First-principles data

When tetragonal Ga3Rh in P4_2/mnm is calculated with r²SCAN, the net moment is 0.00 μB/atom.
We ran r²SCAN on rhombohedral ClLi3S4Sc2 in R-3m and found that its net moment is 0.00 μB/atom.
When orthorhombic B6GdScV in Pmma is calculated with GGA-PBE, the net moment is 0.00 μB/atom.
When triclinic As5Br5N2S8 in P1 is calculated with r2SCAN+D4, the net moment is 0.00 μB/atom.
When Heusler MnRh2Si is calculated with r²SCAN, the net moment is 1.25 μB/atom.
We ran r²SCAN on trigonal BaEuSi2Zn2 in P-3m1 (remark: the magnetic order is undecided) and found that its net moment is 0.00 μB/atom.
When trigonal C6FeMg2N6 in P-31m is calculated with r²SCAN, the net moment is 0.00 μB/atom.
We ran r2SCAN+rVV10 on cubic GdMg3 in Fm-3m and found that its net moment is 0.00 μB/atom.
We ran r²SCAN on TbBiF6 in Fm-3m (remark: 4f moments left out) and found that its net moment is 0.00 μB/atom.
When tetragonal CrF6K2 in I4/mmm is calculated with r2SCAN+rVV10 (remark: the magnetic order is undecided), the net moment is 0.22 μB/atom.
We ran r2SCAN+rVV10 on KOH·5H2O in Cmm2 and found that its net moment is 0.00 μB/atom.
When orthorhombic Gd2Se4Sn in Fdd2 is calculated with r²SCAN, the net moment is 0.00 μB/atom.
We ran r2SCAN+rVV10 on Cs2LiAlCl6 in Fm-3m and found that its net moment is 0.00 μB/atom.
When tetragonal CrO4Os in P-42_1m is calculated with r2SCAN+U, the net moment is 0.00 μB/atom.
When triclinic F2H6OSi in P1 is calculated with r2SCAN+D4, the net moment is 0.00 μB/atom.
When cubic Mg6Ni16Si7 in Fm-3m is calculated with r²SCAN, the net moment is 0.00 μB/atom.